Computed values

crystal  symmetry  theory  result
MnTi3Te6  R-3  DFT-r2SCAN  electric field gradient V$_{zz}$ at Mn -1.90 ×10²¹ V/m²; electric field gradient asymmetry η at the manganese nucleus 0.00; magnitude of the Mn quadrupole coupling constant 15.1 MHz; max. NQR freq. (Mn) 4.54 MHz; electric field gradient V$_{zz}$ at Te 7.33 ×10²¹ V/m²; electric field gradient asymmetry η at the tellurium nucleus 0.67
La5Ga3  C2/m  DFT-r2SCAN  Ga–Ga nearest-neighbor distance 2.77 Å; closest La–Ga contact distance 3.13 Å
BiGaO3  R-3  r2SCAN+rVV10  average QTAIM atomic volume of Bi 23.8 Å³; average QTAIM atomic volume of Ga 6.8 Å³; average QTAIM atomic volume of O 13.9 Å³
In1 Nb1 Ni4  #63  DFT-r2SCAN  ε′(633 nm) 2.7; ε$_2$ at 633 nm 34
HfZr2Ni  Cmcm  DFT-r2SCAN  worst-axis resistivity scaling figure of merit ρ$_0$ × λ 22.0 ×10⁻¹⁶ Ω m²
Ba1 Ca1 S4 Sr2  #10  r2SCAN+rVV10  mean Bader effective charge Q$_B$ of Ba 1.43 e; mean Bader effective charge Q$_B$ of Sr 1.52 e; mean Bader effective charge Q$_B$ of Ca 1.55 e; mean Bader effective charge Q$_B$ of S -1.51 e
B6 Ca1 Ir12  #166  DFT-r2SCAN  electric field gradient V$_{zz}$ at Ca -2.31 ×10²¹ V/m²; electric field gradient asymmetry η at the calcium nucleus 0.00; magnitude of the Ca quadrupole coupling constant 2.28 MHz; max. NQR freq. (Ca) 0.488 MHz; electric field gradient V$_{zz}$ at B -0.59 ×10²¹ V/m²; electric field gradient asymmetry η at the boron nucleus 0.85
Ba2SrAu  Cmcm  DFT-r2SCAN  total spin magnetic moment with spin-orbit coupling 0.31 μB per formula unit
Cd1 Hg1 Se2  #31  r2SCAN+rVV10  bulk modulus B 54 GPa
Al3 Cu8 Y3  #71  DFT-r2SCAN  Im ε$_{inter}$ at ħω = 3 eV 10; Im ε$_{inter}$ at ħω = 5 eV 6.9
Cr3 La1 O12 Ti4  #204  r2SCAN+U  max. NQR freq. (O) 0.299 MHz
Ge1 Ti1  #63  DFT-r2SCAN  Im ε$_{inter}$ at ħω = 3 eV 11; Im ε$_{inter}$ at ħω = 5 eV 16
Li3 Np1 S3  #148  r2SCAN shifted to the HSE06 gap  refractive index for 589 nm light polarised normal to the c axis 2.39; refractive index at 589 nm for light polarized along c 2.24
Ca2Au2In3Ga  Cm  DFT-r2SCAN  width of the hyperbolic region 0.00 eV; mean imaginary part of the interband dielectric function from 800 to 2500 nm 32
Br2 Eu1 Hg1  #166  r2SCAN+rVV10  volume per atom 37.2 Å³/atom
Ga1 Hf1 Ni1  #189  DFT-r2SCAN  mean Bader effective charge Q$_B$ of Hf 1.60 e; mean Bader effective charge Q$_B$ of Ni -1.24 e; mean Bader effective charge Q$_B$ of Ga -0.36 e